[DFT (r2SCAN)] amorphous InGaZnO₄, O atom (bonded to 1 In, 1 Ga and 2 Zn; 3.97 Å from the defect) at an O vacancy (charge +2; the missing O was bonded to 2 Ga and 1 Zn; nearest metals Ga at 2.1 Å, Zn at 2.2 Å, Ga at 2.6 Å, Zn at 3.0 Å and In at 3.2 Å) (remark: such values missed their lab check; a learned potential made the glass): ¹⁷O C_Q = -2.96 MHz, ηQ = 0.33